Computed values

## a-InGaZnO (In:Ga:Zn = 2:1:3), Zn atom (bonded to 3 O; to 4 O without the defect; 1.77 Å from the defect) at an O vacancy (charge 0; the missing O was bonded to 2 In and 2 Zn; nearest metals In at 1.6 Å, Zn at 1.8 Å, In at 2.3 Å, Zn at 2.5 Å and Zn at 3.4 Å)
HSE06 on r2SCAN geometries results
remark: such values missed their lab check; a learned potential made the glass
quadrupole coupling C_Q of ⁶⁷Zn: 25.8 MHz

## aqueous conversion of [Cu(C6H15NO3)(H2O)]²⁺ (trigonal bipyramidal, doublet, ligand bound by 3 alcohol OH and 1 amine N, protonated at coordinated alcohol O ×3) to [Cu(C6H15NO3)(H2O)3]²⁺ (octahedral, doublet, ligand bound by 2 alcohol OH and 1 amine N, protonated at alcohol O and coordinated alcohol O ×2), balanced by liquid water; ligand, in any protonation state: triethanolamine
LC-ωPBE-D3(BJ)/SMD//B3LYP-D4 with no outer waters results
remark: not checked against measurements; a structure keeps a stray imaginary mode
standard Gibbs energy change at 25 °C: 30.2 kJ/mol

## Ni substituting for one Si atom at a depth of 3.4 Å in Si/Ti-terminated TiSi(210), a > c > b
rev-vdW-DF2 results
remark: this method missed its lab check on pure metals
substitution energy (Ni taken from ferromagnetic solid Ni, Si returned to solid Si): 0.79 eV
segregation energy (from the like site 5.0 Å deep, negative if this site is favored): -0.07 eV

## selenium-doped BAs (F-43m) with a dopant concentration of 5.7×10²⁰ atoms/cm³ (1.56% of the arsenic replaced), neutral dopants in a periodic supercell, undoped r2SCAN lattice parameters, without SOC
HSE06 on r2SCAN geometries results
remark: not checked against measurements
Fermi level above the conduction band edge (undoped host with as many electrons in rigid bands): 0.205 eV
density of states at the Fermi level (undoped host with as many electrons in rigid bands): 4.5e+21 per eV per cm³

## amorphous In-Zn oxide (In:Zn = 2:1), In atom (bonded to 5 O; 2.64 Å from the defect) at interstitial H (charge -1; as a hydroxyl; nearest metals Zn at 2.2 Å, In at 2.3 Å, In at 2.4 Å, In at 2.6 Å and Zn at 2.7 Å)
LAK on r2SCAN geometries results
remark: such values missed their lab check, which had only other elements; a learned potential made the glass; it may ionize in a larger cell; metals trap two of the electrons, and in HSE06 such forms are almost never as stable as charge +1; includes a lasting rearrangement of the glass
quadrupole coupling C_Q of ¹¹⁵In: 161 MHz

## diffusion of the interstitial H along the coincidence interface of Si-terminated CoSi2(111) with bcc Ta(110), 5:8 surface unit cells, twist angle 24.7°, in-plane strain in Ta of 0.5% and -1.5%
RPBE results
remark: the same calculation in r2SCAN missed its lab check; an idealized interface; the defect probably lies lower away from the interface
migration barrier (along [-101]): 0.27 eV
migration barrier (along [1-21]): 0.27 eV
migration barrier in the easiest direction minus the bulk's: 0.06 eV
migration barrier in the easiest direction minus the bulk's, plus the segregation energy: -0.90 eV

## P21/c Hf0.5Zr0.5O2 co-doped with 12.5% Gd on the cation sublattice and 6.25% F on the anion sublattice, unstressed, disorder represented by a single Hf14Zr14Gd4O60F4 quasirandom cell
r2SCAN meta-GGA results
remark: not checked against measurements
shortest edge of the pseudocubic cell: 5.205 Å
middle edge of the pseudocubic cell: 5.234 Å
longest edge of the pseudocubic cell: 5.367 Å

## HfO2 in the monoclinic P21/c phase, anion-codoped with N (3.12% of anion sites) and H (3.12% of anion sites), Hf32O60N2H2 cell at its equilibrium lattice parameters
GGA-PBEsol results
remark: not checked against measurements
shortest edge of the pseudocubic cell: 5.107 Å
middle edge of the pseudocubic cell: 5.166 Å
longest edge of the pseudocubic cell: 5.279 Å

## InAs(110) surface without adsorbates, reaction SiH4(g) → SiH3* + H* (dissociative adsorption; SiH3 goes to the As atom and H to the In atom) at two bonded surface atoms (bare In and bare As), 1.57 nm² supercell
transition-state theory on rev-vdW-DF2//r2SCAN+rVV10 results
remark: r2SCAN+rVV10 missed its lab check on barriers
log10 of the rate of crossing the barrier in s⁻¹ (from the gas at 1 Torr, per free site, 400 °C): -5.3
log10 of the rate of crossing the barrier in s⁻¹ (from the gas at 1 Torr, per free site, 550 °C): -3.8
log10 of the rate of crossing the barrier in s⁻¹ (from the gas at 1 Torr, per free site, 700 °C): -2.7
log10 of the rate constant of crossing the barrier in s⁻¹ (from the adsorbed state, 400 °C): 2.3
log10 of the rate constant of crossing the barrier in s⁻¹ (from the adsorbed state, 550 °C): 4.0

## bare Ti(0001) surface, ordered monolayer of the amine C4H11N (R-NH2 → RNH2*, R = butyl), grafting density 3.85 molecules/nm², 2 per simulation cell
rev-vdW-DF2 results
remark: this kind of calculation missed its lab check; r2SCAN+rVV10's magnetism here may be an artefact; without spin, though the layer may be magnetic
monolayer thickness (from the uncoated surface's top atom to the molecules', not counting H): 5.6 Å

## aqueous Si(OSiH3)(OH)F-OSiH3 + H2PO4⁻ reaction (Si–O cleavage, SiO2 cluster model), plus 3 explicit H2O, etchant conc. 1 M, proceeding associatively
LC-ωPBE-D3(BJ)/SMD//B3LYP-D4 results
remark: this method missed its lab check
Gibbs energy barrier at 25 °C (largest rise from the reactants or any minimum reached first): 35.5 kJ/mol
log10 of the Eyring rate per bond in s⁻¹ (25 °C, 1 mol/L of etchant): 6.6

## corundum (Al2O3), magnesium-copper pair (Mg(Al)–Cu(i)), charge -1, spin 1/2, about C3 symmetry, nucleus: Al with 3 O at 1.79 Å and 1 Cu at 2.12 Å, with the most spin
HSE06 hybrid DFT results
remark: this charge is never the stable one; the isotropic part lacks core polarization
principal ²⁷Al hyperfine value (smallest in size): 1211 MHz
principal ²⁷Al hyperfine value (middle in size): 1211 MHz
principal ²⁷Al hyperfine value (largest in size): 1315 MHz

## GaP, gold on the gallium site (Au(Ga))
r2SCAN meta-GGA results
distance from the Au atom to its nearest neighbour, P (charge 0): 2.38 Å
displacement of the Au atom from the lattice site (charge 0): 0.14 Å
distance from the Au atom to its nearest neighbour, P (charge -1): 2.38 Å
displacement of the Au atom from the lattice site (charge -1): 0.06 Å
distance from the Au atom to its nearest neighbour, P (charge -2): 2.37 Å
displacement of the Au atom from the lattice site (charge -2): 0.05 Å

## GaN, boron-beryllium pair (B(Ga)–Be(Ga)), minimum-energy configuration at every charge state
r2SCAN meta-GGA results
remark: the pair may not be bound; not checked against measurements
relaxation volume (charge -1, Fermi level at the valence band top): -19.8 Å³
relaxation volume (charge -1, Fermi level at the conduction band bottom): -25.5 Å³
slope of the formation energy with tensile biaxial strain in the (001) plane (charge -1, Fermi level at the valence band top): 419 meV/%
slope of the formation energy with tensile strain under uniaxial stress along [100] (charge -1, Fermi level at the valence band top, minimum over orientations): 135 meV/%
slope of the formation energy with tensile strain under uniaxial stress along [100] (charge -1, Fermi level at the valence band top, maximum over orientations): 145 meV/%

## clean W(110) surface, C atom (in C6H14N; bonded to 3 H and C; one of 4 alike) of the adsorbed product of the step SiH3(NiPr2) → SiH3* + NiPr2*, surface coverage 0.88 nm⁻²
r2SCAN ΔSCF on r2SCAN+rVV10 geometries results
remark: its lab check passed, but had no case like this; the product may have lower forms
core-level C 1s binding energy (from the Fermi level, calibrated to one measured line): 284.55 eV

## 4-monolayer-thick MoS2 film stacked as AbA BaB AbA BaB, registry given bottom first, anions in caps
optB86b-vdW results
remark: not checked against measurements; this method probably binds layers somewhat too strongly
interlayer binding energy (per interface): 25.33 meV/Å²